Compound  Space group  System  Method  Remark  Highest Γ-point phonon frequency [cm^-1]
δ-WN  P-6m2  -1.5% biaxial strain in the (11-20) plane, other dimensions held  PBEsol  without LO-TO splitting  527